{"compound": "MgHf₂Pt₄Zn", "space_group": "R3̄m, #166", "system": "uniaxially strained by -1.2% along [0001]", "method": "HSE06", "calculated band gap Eg [eV]": 0.0}
{"compound": "MnO₃Cl", "space_group": "Cmc2₁, #36", "system": "under an applied pressure of 6 GPa", "method": "HISS", "calculated band gap Eg [eV]": 3.2}